Simulation summary

Compound, Symmetry, Case, Method, Result
monoclinic CsThPa2O3N3, "C2/m, #12", -, r2SCAN+rVV10, energy of formation -2.65 eV per atom
(221) cubic ZrCu2Zn surface, "Fm-3m, #225", -, DFT-r2SCAN, surface energy 1.99 J/m²
TiCo6Ge6, P6/mmm, (10-10) surface, DFT-r2SCAN, surface energy 1.61 J/m²
monoclinic Tb2Ge2O7, "C2/m, #12", -, DFT-r2SCAN, energy of formation -2.83 eV per atom